Formula & Case & Theory & Remark & Result \\
\hline
(001) surface of SnF$_{4}$ & top Sn atom (originally bonded to 6 F) carrying 4 HCOO (the surface has 4 F fewer), in-plane supercell area: 1.65 nm2 & r2SCAN+rVV10 & a state may be metastable & Bader charge on Sn 2.64 e; Σq_Bader over the ligands -2.28 e; distance the Sn atom is displaced outwards 1.41 Å; minimum Sn-surface bond length 2.06 Å; N$_{b}$(Sn–surface), remaining 2 \\
trigonal lithium niobate & niobium-site tin & r2SCAN & this charge state isn't settled & tin Bader net charge at a total defect charge of +3 2.56 e \\
2H-molybdenum ditelluride & molybdenum-site tin & r2SCAN+rVV10 & this charge state isn't settled & tin Bader net charge at a total defect charge of +1 0.85 e; tin Bader net charge at a total defect charge of 0 0.85 e \\
(110)-oriented rutile SnO$_{2}$ with a bare surface & top Sn atom (originally bonded to 5 O) carrying 3 acnac (the surface has 3 H on its O atoms; acnac = 4-iminopent-2-en-2-olate), in-plane supercell area: 1.29 nm2 & r2SCAN+rVV10 & a state may be metastable; crowded by its periodic images; sensitive to the slab's thickness & Bader charge on Sn 2.58 e; Σq_Bader over the ligands -1.54 e; distance the Sn atom is displaced outwards 3.55 Å; minimum Sn-surface bond length 2.01 Å; N$_{b}$(Sn–surface), remaining 1 \\